CF₃COOH on amorphous HfO₂ with 6.7 OH/nm², coverage 0.84 per nm², reacted: split into C2O2F3 (on Hf) and H (on O), 1 O-H bond opened
functional: r2SCAN+rVV10
remark: not checked against measurements; one small patch, and a learned potential made the glass; other products may be lower
ΔE_ads, reactive, from the gas phase (exothermic < 0): -1.82 eV

SiCl₂/Si(100)-(2×1)-Cl (one Cl bonded to each dimer atom), coverage 0.85 per nm², reacted: SiCl3 (with Cl from the surface, on Si)
functional: RPBE-D3//r2SCAN+rVV10
remark: not checked against measurements; other products may be lower
ΔE_ads, reactive, from the gas phase (exothermic < 0): -1.15 eV

InMe3 adsorbed on bare Si0.5Ge0.5(100), with buckled dimers (p(2×2)), coverage 0.82 per nm², reacted: split into InCH3 (on Ge and Si), CH3 (on Ge) and CH3 (on Si), 2 In-C bonds opened
functional: ωB97M-V//r2SCAN+rVV10
remark: the same calculation in r2SCAN+rVV10 missed its lab check; one random arrangement of the alloy
ΔE_ads, reactive, from the gas phase (exothermic < 0): -4.25 eV

CO adsorbed on amorphous SiO2 with 2.1 OSiMe3 and 2.1 OH per nm², coverage 0.69 per nm², reacted: C2H3O (with CH3 from the surface, on Si)
functional: ωB97M-V//r2SCAN+rVV10
remark: not checked against measurements; one small patch, and a learned potential made the glass; the surface is metastable, as it has a lower form; other products may be lower
ΔE_ads, reactive, from the gas phase (exothermic < 0): 0.05 eV

SiMe3Cl adsorbed on bare α-Al2O3(0001), coverage 0.73 per nm², reacted: split into SiC3H9 (on O) and Cl (on Al), 1 Si-Cl bond opened
functional: rev-vdW-DF2//r2SCAN+rVV10
remark: not checked against measurements; other products may be lower
ΔE_ads, reactive, from the gas phase (exothermic < 0): -1.86 eV

AlMe2Cl adsorbed on GaN(0001), with three F for every four top Ga atoms, coverage 0.95 per nm², reacted: split into AlC2H6 (on F and Ga) and Cl (on Ga), 1 Al-Cl bond opened
functional: rev-vdW-DF2//r2SCAN+rVV10
remark: not checked against measurements; the slab has an unscreened polarization field; counts from the monomer, though the vapour can be largely dimers; other products may be lower
ΔE_ads, reactive, from the gas phase (exothermic < 0): -3.48 eV

B₂H₆ on a (2×2)-O overlayer at hcp hollows on Ru(0001), θ_O = 1/4 ML, coverage 0.99 per nm², reacted: split into B2H5 (on Ru) and H (on Ru), 2 B-H bonds opened
functional: rev-vdW-DF2
remark: not checked against measurements; other products may be lower
ΔE_ads, reactive, from the gas phase (exothermic < 0): -1.77 eV

SiMe3Cl adsorbed on bare β-Ga2O3(010), coverage 0.73 per nm², reacted: split into SiC3H9 (on O) and Cl (on Ga), 1 Si-Cl bond opened
functional: ωB97M-V//r2SCAN+rVV10
remark: not checked against measurements; the surface is metastable, as it has a lower form; other products may be lower
ΔE_ads, reactive, from the gas phase (exothermic < 0): -2.97 eV